First-principles data

Crystal, Space group, Theory, Remark, Compression modulus [GPa]
In2AlSc2Y3N8, P2/m, DFT (PBEsol), -, 177
Ca2SrPSb, P4mm, SevenNet-l3i5 (machine-learned potential), doubtful: it relaxed to a cell whose proportions differ from the given one's by over 8%, 26
PtPd4Au4, I4/mmm, PET-OMAD-S (machine-learned potential), -, 190
VTaRu2O8, Imm2, DFT (PBEsol), -, 268